Simulation summary

Within DFT-PBE, a neutral Si vacancy in W2SiGe (Pmm2) (32-atom cell) is found to have a near-Fermi-level density of states (DOS, window half-width ≈ 0.4 eV) of 0.453 states/eV per atom.
Sb_Mo (next to 6 S) in Mo₃CrS₄Se₄ (No. 156) (1-in-9 replacement) was studied in rVV10, where its a equals 3.319 angstrom, its unit-cell parameter c equals 25.16 angstrom, its mean dopant–neighbour distance over the 6 closest atoms equals 2.653 angstrom and its change in cell volume per atom equals 2.761 %.
Cu substituting for Zn in CdZnSSe (P3m1) (1 in 9) was studied in DFT-PBE, where its a equals 4.060 angstrom, its unit-cell parameter c equals 6.853 angstrom, its mean dopant–neighbour distance over the 4 closest atoms equals 2.409 angstrom and its change in cell volume per atom equals -1.064 %.
Within PBE+D3(BJ), a nanosheet of CdI₂ (No. 160) (N = 3 layers) is found to have an electron affinity χ of 3.9 eV.
Within optB88-vdW, a nanosheet of NbWS₂Se₂ (No. 8) (N = 2 layers) is found to have a cleavage energy Ecl of 0.5 J/m2.
V_Al⁰ (site 2 of 3) in ZnAl₆ (No. 166) (28-atom supercell, Al-rich conditions) was studied in DFT (LDA) (remark: doubtful: it includes the strain energy of another functional's geometry), where its defect formation enthalpy ΔHf equals 1.0 eV.
The (100) surface of stishovite (SiO2) (P42/mnm) (6.3 Å film) was studied in r2SCAN+rVV10, where its ionization potential equals 9.2 eV. Experiment gives SiO2 (amorphous) an ionisation energy of 9.4 eV.
the (100) alpha-CuV₂O₆ surface (No. 2) (thickness t = 13.3 Å) was studied in vdW-DF-C09, where its WF equals 6.2 eV.